At the HSEsol level, In<sub>3</sub>GaSe<sub>3</sub>S in P3m1 shows a calculated direct band gap of 1.227 eV.

In experiments on unstrained CuGaTe2 (chalcopyrite, I-42d), the band gap is 1.23 eV. At the optB86b-vdW level, chalcopyrite CuGaTe2 in I-42d (-1.5% uniaxial strain along [001]) (remark: doubtful: the gap is so narrow that the bands may be crossed or inverted) shows a calculated energy gap of 0.14 eV.